the reaction N2H4* + F* → NH2NH* + HF* on Rh(111) by RPBE//rev-vdW-DF2 (remark: a lower minimum lies just before the saddle; the top lies below the separated reactants or products) => reaction barrier referenced to the separately adsorbed reactants -0.20 eV
O-transfer step from adsorbed HCOOH to the Mo(321) surface, HCOOH* → CHOH* + O* by harmonic transition-state theory on rev-vdW-DF2 (remark: this method missed its lab check on barriers) => log₁₀ of the forward rate constant k_f (s⁻¹) at 200 °C 8.9, log₁₀ of the forward rate constant k_f (s⁻¹) at 300 °C 9.5, log₁₀ of the forward rate constant k_f (s⁻¹) at 400 °C 10.0, log10 of the reverse rate coefficient in s⁻¹ per surface site at 300 °C, for unit coverages of the reacting species -0.5, log10 of the reactive sticking coefficient at 300 °C 0.0